Computed values

Formula  Symmetry  Theory  Remark  Result
Pb5Si4C3  Pm, no. 6  PBEsol  -  density of states N(E) averaged over approximately EF ± 0.4 eV 0.277 states/eV per atom
CsLiZnTe2  I-4m2, no. 119  LDA  -  elastic stiffness coefficient c13 21.41 GPa; elastic stiffness coefficient c33 42.10 GPa; elastic stiffness coefficient c44 20.92 GPa; Poisson's ratio (Voigt–Reuss–Hill average) 0.250; longitudinal sound velocity vl (polycrystalline) 3.214 km s⁻¹; vt (polycrystal) 1.855 km s⁻¹
Cu4In4Se7S  Imm2, no. 44  PET-OMAD-S (machine-learned potential)  -  average volume per atom 24 Å3/atom
SrAuS2  C2/m, no. 12  r²SCAN  doubtful  direction-averaged hole mass mh (harmonic mean) 0.839 mₑ